First-principles data

Within rev-vdW-DF2//r2SCAN+rVV10, the reaction BH* → B* + H* (decomposition of an adsorbed fragment; the group's H moves to a surface Si atom that is two bonds from its site) bridging the two atoms of one dimer (Si and Si) on Si(001)-(2×1), bare except at the reaction site (2.36 nm² cell) (remark: r2SCAN+rVV10 missed its lab check on barriers) is found to have an activation barrier of 1.63 eV and a reverse barrier of 0.96 eV.
Within r2SCAN+rVV10, the reaction O-AlMe2* + H → O-AlMe(CH2)* + H2 (hydrogen abstraction by a radical; following O-H* + AlMe3 → O-AlMe2* + CH4; the grafted Al is bonded to one O and one OH of the surface) on α-cristobalite SiO2(101) surface with a single-silanol density of 4.9 nm⁻² (1.63 nm² cell) (remark: not checked against measurements) is found to have an activation barrier (from the adsorbed state) of 0.19 eV, a transition-state energy (relative to the separated reactants) of 0.10 eV, a reverse barrier (from the adsorbed products) of 0.44 eV and an overall barrier (largest rise from any state to a later one, desorption included) of 0.19 eV.
Within HSE06-D3(BJ)//r2SCAN+rVV10, the reaction N-H* + Ru(cymene)(chd) → N-Ru(cymene)(chd·H)* (Ru(cymene)(chd) = (1,3-cyclohexadiene)(p-cymene)ruthenium) on amorphous Si3N4, surface groups: 4.3 NH2/nm² + 4.3 NH/nm² (1.16 nm² cell) (remark: r2SCAN+rVV10 missed its lab check on barriers; a lower path may exist; crowded by its periodic images; its edge-sharing tetrahedra may be unusually reactive; one patch of a glass that a learned potential made; the slab has a lower form) is found to have an activation barrier (from the adsorbed state) of 1.80 eV and a transition-state energy (relative to the separated reactants) of 0.64 eV.
The reaction O-H* + SiMe3(NMe2) → O-SiMe3* + HNMe2 (first ligand exchange) on Si0.5Ge0.5(100), with OH on each dimer's Si and H on its Ge, on alternate sides of the row (1.22 nm² cell) was studied in ωB97M-V//r2SCAN+rVV10 (remark: r2SCAN+rVV10 missed its lab check on barriers; one random arrangement of the alloy), where its activation barrier (from the adsorbed state) equals 0.42 eV, its transition-state energy (relative to the separated reactants) equals -0.37 eV and its reverse barrier (from the adsorbed products) equals 1.01 eV.
Within r2SCAN+rVV10, the reaction [C2H5O]* + MoO2Cl2 → Cl* + [C2H5O]MoO2Cl at a full inhibitor layer of ethanol (bound by EtOH → C2H5O* + ½ H2; 6.7 per nm²) on bare TiN(100) (1.78 nm² cell) (remark: not checked against measurements; its electronic state is in doubt; the adsorbed precursor is ionized, so this holds only at about one per cell) is found to have an activation barrier (from the adsorbed state) of 1.36 eV.
The reaction [C2H3O2]* + Hf(OtBu)4 → OtBu* + [C2H3O2]Hf(OtBu)3* (Hf(OtBu)4 = tetrakis(tert-butoxo)hafnium) at a full inhibitor layer of acetic acid (bound by AcOH + OH* → C2H3O2* + H2O; 6.7 per nm²), less one molecule per cell, on amorphous HfO2 with 6.7 OH per nm² (1.19 nm² cell) was studied in HSE06-D3(BJ)//r2SCAN+rVV10 (remark: not checked against measurements; crowded by its periodic images; from a constrained structure, not a true saddle; one patch of a glass that a learned potential made; other bonds change too), where its activation barrier (from the adsorbed state) equals 2.01 eV.
The reaction C2H5* → H* + C2H4(g) (β-hydride elimination; the group's β H atom goes to the C atom that bore the alkyl) at two neighbouring top atoms (C-C2H5 and C-H) on otherwise H-saturated 4H-SiC(000-1) (0.98 nm² cell) was studied in ωB97M-V//r2SCAN+rVV10 with a CCSD(T) cluster correction (remark: not checked against measurements; a lower path may exist), where its activation barrier equals 4.37 eV and its reverse barrier (from the adsorbed products) equals 3.68 eV.
The reaction SiH2* → SiH* + H* (decomposition of an adsorbed fragment; the group's H moves to a surface Ge atom that is bonded to its site) bridging neighbouring atoms of two dimers in one row (Ge and Ge) on Ge(001)-(2×1), bare except at the reaction site (2.56 nm² cell) was studied in HSE06-D3(BJ)//r2SCAN+rVV10 (remark: r2SCAN+rVV10 missed its lab check on barriers), where its activation barrier equals 1.17 eV and its reverse barrier equals 0.75 eV.